DFT results

Cu3In2Bi in No. 38, at 10 GPa
functional: PBEsol+D3(BJ)
mean density of states in a window of roughly ±0.2 eV centred on EF: 0.312 states/eV per atom